DFT results

Cd5S2Se3 (space group R3m), -0.5% biaxial strain in the (0001) plane by hybrid DFT (HSE06) => lowest optical-branch frequency at the BZ center (negative for an imaginary mode) 26.38 cm-1